DFT results

Q: What does r²SCAN give for orthorhombic HfZrZn3 [Cmcm, #63]?
A: The calculated E_gap is 0.00 eV.

Q: What does r²SCAN give for MnInCrSe3 [Cmcm]?
A: The mean Bader basin volume V_Bader of Mn is 12.8 Å³, the mean Bader basin volume V_Bader of In is 24.6 Å³, the mean Bader basin volume V_Bader of Cr is 11.3 Å³ and the mean Bader basin volume V_Bader of Se is 27.4 Å³.

Task: estimate the r²SCAN result for delafossite LaCuO2.
Answer: electron effective mass in the ab plane 0.68 m_0 and m_e* along c 1.2 m_0

Q: What does r2SCAN shifted to the HSE06 gap + spin-orbit coupling give for monoclinic Li2YBiTe4 [P2/m, #10]?
A: The b-axis refractive index at 589 nm is 4.18, the refractive index at 589 nm in a direction 9° from the a axis is 4.20 and the refractive index at 589 nm approximately along c* is 4.79.

Task: estimate the r2SCAN+rVV10 result for monoclinic Ba2CuSb2 [C2/m, #12].
Answer: Ba 5d partial density of states at the Fermi level per eV per Ba atom 0.074, Cu 3d partial density of states at the Fermi level per eV per Cu atom 0.009, Sb 5s partial density of states at the Fermi level per eV per Sb atom 0.002 and Sb 5p partial density of states at the Fermi level per eV per Sb atom 0.042

Task: estimate the r2SCAN+rVV10 result for monoclinic C13H5F5O2 [P2_1, #4].
Answer: m_h* (∥ b) 3.4 m_0

Task: estimate the r2SCAN+U+rVV10 result for monoclinic K2Ni(CO3)2·4H2O [P2_1/c, #14].
Answer: magnetisation μ_0M 0.10 T

Q: What does r2SCAN+rVV10 give for monoclinic SrPtSb2 [P2_1/m, #11]?
A: The modulus of rigidity is 23.2 GPa, the Young modulus is 62.8 GPa, the Poisson's ratio ν is 0.35, the theoretical density is 8.22 g cm⁻³, the bulk modulus of elasticity is 70.5 GPa and the universal elastic anisotropy (A_U) is 0.20.

Q: What does r²SCAN give for monoclinic MnPt2Au6 [C2/m, #12]?
A: The volume per atom is 16.7 Å³ per atom.

Q: What does HSE06 give for orthorhombic SrAcCuO4 [Cmcm, #63]?
A: The calculated direct band gap is 1.93 eV and the calculated E_g (with SOC) is 1.93 eV.

Task: estimate the r2SCAN+U result for monoclinic KMnHP3O10 [C2/c, #15].
Answer: largest spin magnetic moment in an atom-centered sphere 3.37 μB and energy of the lowest competing magnetic order relative to the lowest altermagnetic order -6.4 meV per magnetic atom

Q: What does r²SCAN give for PdAu8Al6 [R-3]?
A: The 400–700 nm absorption cross section per volume of a sphere in water in the small-particle limit is 13 μm²/μm³ and the 700–1350 nm absorption cross section per volume of a sphere in water in the small-particle limit is 3.5 μm²/μm³.